Crystal	Symmetry	System	Method	Remark	Result
ZrHfO4	Pc, #7	complex formed by a N dopant on an O site and a Sr dopant on a Hf site (N_{O}–Sr_{Hf}), polar orthorhombic phase, Hf and Zr in alternate (001) planes, charge 0, spin 1/2, on the O site with 2 Hf and 1 Zr at a mean 2.11 Å, about C1 symmetry	DD-PBE0 on HSE06 geometries	-	total spin population on the Hf atoms 0.01 electrons; total spin population on the N atoms 0.74 electrons; total spin population on the O atoms 0.26 electrons; total spin population on the Sr atoms 0.00 electrons; total spin population on the Zr atoms 0.00 electrons
baddeleyite-type HfO2	-	complex formed by a Nb dopant on a Hf site and a S dopant on an O site (Nb_{Hf}–S_{O}), charge -1, spin 1, on the O site with 3 Hf at a mean 2.08 Å, about C1 symmetry	r2SCAN on HSE06 geometries	-	total spin population on the Hf atoms 0.15 electrons; total spin population on the Nb atoms 1.39 electrons; total spin population on the O atoms 0.41 electrons; total spin population on the S atoms 0.05 electrons
MgO	Fm-3m	Hf on Mg's site, charge 0, spin 1, about C2h symmetry	r2SCAN on HSE06 geometries	-	total spin population on the Hf atoms 1.07 electrons; total spin population on the Mg atoms 0.31 electrons; total spin population on the O atoms 0.63 electrons
zircon-type HfSiO4	-	complex formed by a P dopant on a Si site and a P dopant on a Si site (P_{Si}–P_{Si}), charge +1, spin 1/2, about C1 symmetry	hybrid DFT (HSE06)	this charge is never the stable one	total spin population on the Hf atoms 0.04 electrons; total spin population on the O atoms 0.47 electrons; total spin population on the P atoms 0.48 electrons; total spin population on the Si atoms 0.01 electrons